ordered AlSb0.125As0.875 [#216], Be-on-Al substitution (BeAl) / a hydrogen-like model (on r2SCAN's band mass) (remark: a hydrogen-like estimate) / defect's deepest level, from the nearer band edge 0.08 eV / defect's acceptor level, above the valence-band top 0.08 eV
Ba2RhZn [#194] / r2SCAN+rVV10 (remark: the magnetic order is undecided) / net magnetic moment 0.1 μB per atom